First-principles data

r²SCANh run on Sc15In16SbO48 in R3, no spin finished: density = 5.78 g/cm³
r²SCAN run on Mn9Co8CuAl18 in C2/m finished: density = 5.56 g/cm³, energy above competing phases = 24 meV/atom, cohesive energy = 4.15 eV/atom, states at Fermi level = 0.36 per eV per atom
r²SCAN run on orthorhombic Mg2ZrO4 in Pbam finished: density = 4.23 g/cm³, energy above competing phases = 120 meV/atom, cohesive energy = 6.11 eV/atom
r²SCAN+D4 run on rhombohedral Sb8Te3 in R-3m finished: density = 6.44 g/cm³, energy above competing phases = 6 meV/atom, states at Fermi level = 0.05 per eV per atom
r²SCAN+rVV10 run on monoclinic V3Se4 in C2/m finished: density = 5.83 g/cm³, energy above competing phases = -34 meV/atom, cohesive energy = 4.71 eV/atom, states at Fermi level = 0.10 per eV per atom
r²SCAN+rVV10 run on monoclinic Ge3AsTe6 in P2_1/m finished: density = 6.09 g/cm³, energy above competing phases = 81 meV/atom, cohesive energy = 2.99 eV/atom, states at Fermi level = 0.29 per eV per atom
r²SCAN run on orthorhombic Ti3Rh5 in Pbam finished: density = 9.52 g/cm³, energy above competing phases = -28 meV/atom, cohesive energy = 5.99 eV/atom, states at Fermi level = 0.49 per eV per atom
r²SCAN run on cubic NaAlSiO4 in P2_13 finished: density = 2.39 g/cm³, energy above competing phases = 18 meV/atom, cohesive energy = 5.92 eV/atom; vs measured: NaAlSiO4 (nepheline, hexagonal, P63): density = 2.623 g/cm³ (298 K)